First-principles data

crystal, symmetry, case, theory, remark, ΔE_B(Zn 2p) relative to the perfect crystal [eV], initial-state Zn 2p binding-energy shift with respect to the pristine crystal [eV], ΔE_B(Zn 2p) due to final-state effects (vs. the pristine host) [eV]
ZnGaInO₄, P2/m, "Hf–O complex (Hf_In–Oᵢ), Ga and Zn ordered in rows, charge -1, on the O site with 1 Zn at 1.98 Å and 3 In at 2.15 to 2.17 Å and the In site with 6 O at 2.15 to 2.21 Å, atom: Zn with 6 O at 2.02 to 2.45 Å, 1.9 Å from the defect", r2SCAN ΔSCF, "such values missed their lab check, which had only other elements", -0.60, -0.63, 0.03